Within r2SCAN+rVV10 on rev-vdW-DF2 geometries, an ordered monolayer of the phosphonic acid C18H39O3P (R-PO(OH)2 → RPO3H* + ½ H2, R = octadecyl) on clean Pt(111) single-crystal surface (4.28 molecules per square nanometre, with 2 in the computational cell) (remark: this kind of calculation missed its lab check; such changes were mostly too negative) is found to have a Φ_coated − Φ_uncoated of -1.87 eV. Within BEEF-vdW on rev-vdW-DF2 geometries, an ordered monolayer of the thiol C18H38S (R-SH → RS* + ½ H2, R = octadecyl) on clean θ-TaN(0001) slab terminated in Ta (3.84 molecules per square nanometre, with 2 in the computational cell) (remark: this kind of calculation missed its lab check; such changes were mostly too negative) is found to have a Φ_coated − Φ_uncoated of -1.80 eV. Within optB88-vdW on rev-vdW-DF2 geometries, an ordered monolayer of the thiol C11H25NS (R-SH → RS* + ½ H2, R = 11-aminoundecyl) on clean TiN(100) (4.48 molecules per square nanometre, with 2 in the computational cell) (remark: this kind of calculation missed its lab check; such changes were mostly too negative; noisy by about 0.05 eV) is found to have a Φ_coated − Φ_uncoated of 1.18 eV. An ordered monolayer of the silanetriol C10H7F17O3Si (O-H* + R-Si(OH)3 → O-Si(OH)2R* + H2O, R = 1H,1H,2H,2H-perfluorodecyl) on 4H-SiC(0001) surface with 1 ML OH (one per outermost Si atom) (3.49 molecules per square nanometre, with 2 in the computational cell) was studied in BEEF-vdW on rev-vdW-DF2 geometries (remark: this kind of calculation missed its lab check; on the hexagonally stacked one of this polytype's two terraces; such changes were mostly too negative; the silanes aren't cross-linked; the uncoated slab has two close forms, which differ in work function), where its change in work function after coating, taken as the vacuum-level step with band bending neglected equals 0.94 eV. An ordered monolayer of the thiol C18H38S (R-SH → RS* + ½ H2, R = octadecyl) on clean Co(0001) single-crystal surface (5.44 molecules per square nanometre, with 2 in the computational cell) was studied in r2SCAN+rVV10 on rev-vdW-DF2 geometries (remark: this kind of calculation missed its lab check; such changes were mostly too negative), where its Φ_coated − Φ_uncoated equals -1.79 eV. An ordered monolayer of the carboxylic acid C7H6O2 (R-COOH → RCOO* + H*, R = phenyl, H* on a surface anion) on clean RuO2(110) (2.55 molecules per square nanometre, with 1 in the computational cell) was studied in optB88-vdW on rev-vdW-DF2 geometries (remark: this kind of calculation missed its lab check; r2SCAN+rVV10's magnetism here may be an artefact; such changes were mostly too negative; noisy by about 0.05 eV; without spin, though the layer may be magnetic), where its Φ_coated − Φ_uncoated equals -1.38 eV. Within BEEF-vdW on rev-vdW-DF2 geometries, an ordered monolayer of the carboxylic acid C13H26O2 (R-COOH → RCOO* + ½ H2, R = dodecyl) on clean Ir(111) single-crystal surface (3.93 molecules per square nanometre, with 1 in the computational cell) (remark: this kind of calculation missed its lab check; such changes were mostly too negative) is found to have a Φ_coated − Φ_uncoated of -1.83 eV. An ordered monolayer of the phosphonic acid C11H26NO3P (R-PO(OH)2 → RPO3H* + H*, R = 11-aminoundecyl, H* on a surface anion) on pristine (110) surface of rutile TiO2 (2.61 molecules per square nanometre, with 1 in the computational cell) was studied in r2SCAN+rVV10 on rev-vdW-DF2 geometries (remark: this kind of calculation missed its lab check; sensitive to the slab's thickness; such changes were mostly too negative), where its change in work function after coating, taken as the vacuum-level step with band bending neglected equals -1.32 eV. Within optB88-vdW on rev-vdW-DF2 geometries, an ordered monolayer of the phosphonic acid C12H27O3P (R-PO(OH)2 → RPO3* + H2, R = dodecyl) on clean Ni(111) single-crystal surface (3.21 molecules per square nanometre, with 1 in the computational cell) (remark: this kind of calculation missed its lab check; such changes were mostly too negative; noisy by about 0.05 eV) is found to have a Φ_coated − Φ_uncoated of -0.85 eV. An ordered monolayer of the sulfonic acid C6H6O3S (R-SO3H → RSO3* + H*, R = phenyl, H* on a surface anion) on pristine (110) surface of rutile SnO2 (3.11 molecules per square nanometre, with 2 in the computational cell) was studied in BEEF-vdW on rev-vdW-DF2 geometries (remark: this kind of calculation missed its lab check; sensitive to the slab's thickness; such changes were mostly too negative), where its change in work function after coating, taken as the vacuum-level step with band bending neglected equals -1.53 eV. Within optB88-vdW on rev-vdW-DF2 geometries, an ordered monolayer of the carboxylic acid C8H8O2 (R-COOH → RCOO* + ½ H2, R = benzyl) on clean Ta(110) single-crystal surface (3.72 molecules per square nanometre, with 2 in the computational cell) (remark: this kind of calculation missed its lab check; such changes were mostly too negative; noisy by about 0.05 eV; a carboxylate has bent over, and binds through its carbon too) is found to have a Φ_coated − Φ_uncoated of -1.07 eV. Within rev-vdW-DF2, an ordered monolayer of the amine C8H19N (R-NH2 → RNH2*, R = octyl) on bare Re(0001) (4.36 molecules per nm², 2 per cell) (remark: this kind of calculation missed its lab check; such changes were mostly too negative) is found to have a Φ_coated − Φ_uncoated of -2.86 eV. Within rev-vdW-DF2, an ordered monolayer of the alkyne C20H38 (C-H* + R-C≡CH → C-CH=CHR*, R = octadecyl) on diamond(111), with one H on each top C atom (5.21 molecules per nm², 2 per cell) (remark: this kind of calculation missed its lab check; such changes were mostly too negative) is found to have a change in work function after coating, taken as the vacuum-level step with band bending neglected of -0.41 eV. Within r2SCAN+rVV10 on rev-vdW-DF2 geometries, an ordered monolayer of the amine C6H7N (R-NH2 → RNH2*, R = phenyl) on clean Cu(100) single-crystal surface (4.51 molecules per square nanometre, with 2 in the computational cell) (remark: this kind of calculation missed its lab check; such changes were mostly too negative; not every molecule is bonded to the surface) is found to have a Φ_coated − Φ_uncoated of -1.35 eV. An ordered monolayer of the phosphonic acid C12H24F3O3P (R-PO(OH)2 → RPO3H* + ½ H2, R = 12,12,12-trifluorododecyl) on clean Rh(111) single-crystal surface (3.22 molecules per square nanometre, with 1 in the computational cell) was studied in optB88-vdW on rev-vdW-DF2 geometries (remark: this kind of calculation missed its lab check; such changes were mostly too negative; noisy by about 0.05 eV), where its Φ_coated − Φ_uncoated equals -0.80 eV. Within BEEF-vdW on rev-vdW-DF2 geometries, an ordered monolayer of the thiol C12H10S (R-SH → RS* + ½ H2, R = biphenyl-4-yl) on bare Al(111) (4.15 molecules per nm², 2 per cell) (remark: this kind of calculation missed its lab check; such changes were mostly too negative; a thicker slab binds a little more weakly) is found to have a Φ_coated − Φ_uncoated of -0.62 eV. Within BEEF-vdW on rev-vdW-DF2 geometries, an ordered monolayer of the sulfonic acid C10H5F17O3S (R-SO3H → RSO3* + H*, R = 1H,1H,2H,2H-perfluorodecyl, H* on a surface anion) on clean β-Ga2O3 (010) surface (2.91 molecules per square nanometre, with 2 in the computational cell) (remark: this kind of calculation missed its lab check; such changes were mostly too negative) is found to have a change in work function after coating, taken as the vacuum-level step with band bending neglected of 0.75 eV. An ordered monolayer of the sulfonic acid C8H18O3S (R-SO3H → RSO3* + ½ H2, R = octyl) on clean NiAl(110) (3.46 molecules per square nanometre, with 2 in the computational cell) was studied in optB88-vdW on rev-vdW-DF2 geometries (remark: this kind of calculation missed its lab check; such changes were mostly too negative; noisy by about 0.05 eV), where its Φ_coated − Φ_uncoated equals -0.74 eV. Within r2SCAN+rVV10 on rev-vdW-DF2 geometries, an ordered monolayer of the carboxylic acid C13H26O2 (R-COOH → RCOO* + H*, R = dodecyl, H* on a surface anion) on clean wurtzite ZnO(10-10) slab (3.98 molecules per square nanometre, with 2 in the computational cell) (remark: this kind of calculation missed its lab check; such changes were mostly too negative) is found to have a change in work function after coating, taken as the vacuum-level step with band bending neglected of -0.58 eV. An ordered monolayer of the alkene C14H28 (Ge-H* + R-CH=CH2 → Ge-CH2CH2R*, R = dodecyl) on H–Ge(111) (one H on each surface Ge) (3.61 molecules per square nanometre, with 1 in the computational cell) was studied in rev-vdW-DF2 (remark: this kind of calculation missed its lab check; such changes were mostly too negative), where its change in work function after coating, taken as the vacuum-level step with band bending neglected equals -0.72 eV. An ordered monolayer of the carboxylic acid C11H5F17O2 (R-COOH → RCOO* + ½ H2, R = 1H,1H,2H,2H-perfluorodecyl) on clean Pd(111) single-crystal surface (2.54 molecules per square nanometre, with 1 in the computational cell) was studied in optB88-vdW on rev-vdW-DF2 geometries (remark: this kind of calculation missed its lab check; r2SCAN+rVV10's magnetism here may be an artefact; such changes were mostly too negative; noisy by about 0.05 eV; without spin, though the layer may be magnetic), where its Φ_coated − Φ_uncoated equals -0.41 eV. Within BEEF-vdW on rev-vdW-DF2 geometries, an ordered monolayer of the thiol C6HF5S (R-SH → RS* + ½ H2, R = pentafluorophenyl) on bare RuAl(110) (3.99 molecules per nm², 2 per cell) (remark: this kind of calculation missed its lab check; r2SCAN+rVV10's magnetism here may be an artefact; such changes were mostly too negative; a packing with broken molecules is lower, so the layer may not last) is found to have a Φ_coated − Φ_uncoated of 0.50 eV. Within optB88-vdW on rev-vdW-DF2 geometries, an ordered monolayer of the phosphonic acid C4H11O3P (R-PO(OH)2 → RPO3* + H2, R = butyl) on clean Au(111) single-crystal surface (3.92 molecules per square nanometre, with 2 in the computational cell) (remark: this kind of calculation missed its lab check; such changes were mostly too negative; noisy by about 0.05 eV; without the herringbone reconstruction) is found to have a Φ_coated − Φ_uncoated of 0.09 eV. An ordered monolayer of the carboxylic acid C13H26O2 (R-COOH → RCOO* + H*, R = dodecyl, H* on a surface anion) on clean alpha-Al2O3 (1-102) (4.11 molecules per square nanometre, with 1 in the computational cell) was studied in r2SCAN+rVV10 on rev-vdW-DF2 geometries (remark: this kind of calculation missed its lab check; such changes were mostly too negative), where its change in work function after coating, taken as the vacuum-level step with band bending neglected equals -1.41 eV.